Within r2SCAN ΔSCF on r2SCAN+rVV10 geometries, a surface Hf atom (bonded to 4 O and 2 F, and to F of the adsorbate; 1.1 Å below the adsorbate-free surface's top heavy atom; one of 2 alike) beside reacted SiF4 (split into F3Si (on Hf and O) and F (on Hf)) on fluorinated m-HfO2(001) with 7.6 bridging F/nm² (at a coverage of 0.95/nm²) (remark: its lab check passed, but had no case like this; one of several forms of this termination; the surface is metastable, as it has a lower form; its calibration, in a metal, may not carry over; other products may be lower; less sure for a transition metal in a compound) is found to have an EB(Hf 4f7/2) (adsorbate-free surface E_vac = 0, calibrated to one experimental line) of 22.82 eV.
an O vacancy near the interface of amorphous SiO2 on amorphous InGaZnO4 (model 2) (5.7 Å into the amorphous SiO2 from interface 2) was studied in DFT-r2SCAN (remark: one site in one model; one charge is only metastable; includes a wider rearrangement of the stack; the same calculation in HSE06 missed its lab check), where its thermodynamic charge-state transition energy (+2/+1) measured from the valence band top of amorphous InGaZnO4 equals 3.47 eV and its thermodynamic charge-state transition energy (+2/0) measured from the valence band top of amorphous InGaZnO4 equals 2.58 eV.
Within PBEsol on HSE06 geometries, the silver-lithium pair (Ag_Zn–Li_Zn) in O1 Zn1 (charge 0, spin 1, about Cs symmetry, nucleus: O with 3 Zn at 2.01 to 2.02 Å and 1 Ag at 2.10 Å, 2.1 Å from the atom with the most spin) is found to have an isotropic hyperfine interaction with the oxygen-17 nucleus of -11.7 MHz, a uniaxial hyperfine constant b of the oxygen-17 nucleus (A∥ = a + 2b) of -15.7 MHz, a ¹⁷O CQ of -3.09 MHz and a Voronoi spin population of the atom of 0.245 electrons.
A surface Mo atom (bonded to 10 Mo, and to Cl and Si of the adsorbate; 0.1 Å above the adsorbate-free surface's top heavy atom; one of 2 alike) beside intact adsorbed SiCl2 on bare Mo(110) (coverage 0.89 per nm²) was studied in RPBE ΔSCF on r2SCAN+rVV10 geometries (remark: its lab check passed, but had no case like this; at best metastable, as a reacted form is lower), where its BE(Mo 3d5/2) relative to the Fermi edge with single-line experimental calibration equals 227.73 eV and its binding energy offset of the molybdenum 3d5/2 photoemission peak from the substrate's own peak equals -0.17 eV.
Within HSE06-D3(BJ)//r2SCAN+rVV10, the reaction Cl* + H* → HCl(g) (recombinative desorption) at two neighbouring rebonded atoms at a step's foot (Si-Cl and Si-H) on stepped silicon (001)-(2×1) surface, rebonded SB edge structure, all other surface sites capped by H (4.73 nm² supercell) (remark: not checked against measurements) is found to have a reaction energy with products at infinite separation of 3.17 eV.
ZrO2:Gd (Pca2₁, 12.5% cation-site substitution, 3.12% of O sites vacant for charge balance) ((001)-oriented film at 0% biaxial strain, single Zr28Gd4O62 special quasirandom structure) was studied in r2SCAN+rVV10 (remark: a more distorted form of the stress-free polar phase is lower), where its average bond length of O equals 2.150 Å.
Within rev-vdW-DF2, an ordered monolayer of the thiol C7H8S (R-SH → RS* + H*, R = benzyl, H* on a surface anion) on (001) face of bare monoclinic WO3 (coverage 1.84 molecules nm⁻², 1 per surface cell) (remark: this kind of calculation missed its lab check; such tilts were far too large; protons moved, so the layer isn't quite the equation's product) is found to have a tail tilt angle θ from the surface normal of 75 degrees.
Within ωB97M-V/SMD//B3LYP-D4, intermediate 2 of the aqueous Ga(OH)2(H2O)-PH2 + H3PO4 reaction (Ga-P bond breaking, cluster model of GaP) (1 further explicit water, etchant at 1 mol/L, a path on which the metal first binds the new group; at this point: with the bond whole and a new group other than water on the metal) is found to have a Wiberg bond order between the central Ga and the leaving P of 0.66, an IAO net charge q(Ga) of the central atom of 1.23 e and a net atomic charge of the leaving P from IAO population analysis of 0.31 e.
Within PW6B95-D3(BJ)//ωB97X-D3(BJ), the bimolecular gas-phase exchange HfH2Cl2 + AlH3 → HfH3Cl + AlH2Cl (remark: not checked against measurements) is found to have a ΔH_rxn at 298 K of 56.9 kJ mol⁻¹.
Within optB88-vdW on rev-vdW-DF2 geometries, an ordered monolayer of the sulfonic acid C6H6O3S (R-SO3H → RSO3* + ½ H2, R = phenyl) on bare Co(0001) substrate (coverage 3.81 molecules nm⁻², 2 per surface cell) (remark: not checked against measurements; noisy by about 0.05 eV) is found to have a bare-surface work function Φ0 of 5.24 eV.
Ge on N's site in HfN (Fm-3m) (rich limits set by the pure elements or spontaneous vacancies, ignoring other compounds) was studied in optB86b-vdW on r2SCAN geometries (remark: not checked against measurements), where its defect formation energy of dissolved Ge, Hf-rich chemical potentials, bulk Ge reference equals 2.90 eV and its defect formation energy of dissolved Ge, N-rich chemical potentials, bulk Ge reference equals 4.55 eV.
the reaction Ni(iPr-amd)2* + H* → Ni(iPr-amd)* + HiPr-amd* on Ni/Si-terminated NiSi(010) (axes b < a < c) (HiPr-amd: N,N'-diisopropylacetamidine, iPr-amd: N,N'-diisopropylacetamidinate) was studied in r2SCAN+rVV10//rev-vdW-DF2 (remark: this method puts whole depositions too far uphill; the surface itself rearranges), where its reaction energy with each species adsorbed separately equals -2.53 eV.